Computed values

| Crystal | Space group | Case | Method | Remark | Result |
|---|---|---|---|---|---|
| Mn2Ga2S5 | P-3m1 | - | r²SCAN+SOC | not the ground state | largest local magnetic moment (spin contribution) 4.435 μ_B; largest absolute orbital contribution to an atom's magnetic moment 0.001 μ_B |
| Y4C2SbP | P-6m2 | - | r2SCAN meta-GGA | - | density of states N(E) averaged over approximately E_F ± 0.2 eV 0.307 states/eV per atom |
| WTiS2Se2 | R3m | - | rev-vdW-DF2 | - | calculated band gap E_g 0.00 eV |
| In4N2PSb | P3m1 | -3% (0001) biaxial strain | HSEsol | - | calculated band gap E_g 0.00 eV |
| CuNbVO6 | P1 | - | PBEsol+DMFT | - | highest long-lived on-site d-electron moment in the paramagnetic (PM) phase 0.788 μ_B; highest instantaneous on-site magnetic moment of the d electrons 1.450 μ_B |
| TaTi2W3C3 | P3m1 | - | HSE06 hybrid DFT | - | calculated band gap E_g 0.00 eV |
| breithauptite (NiSb) | P63/mmc | - | BEEF-vdW | - | frequency of the lowest Γ-point optical mode (negative values denote imaginary frequencies) 125.1 cm^-1 |
| Cs4TlBr5 | I4 | +0.5% biaxial strain in the (001) plane | r2SCAN meta-GGA | - | cell length a 11.40 Å; c-axis length 7.243 Å; D_calc 4.008 g/cc; avg. NN distance r_NN 3.447 Å; minimum first-shell distance around Cs 3.598 Å; maximum first-shell Cs–neighbour separation r_max 3.745 Å |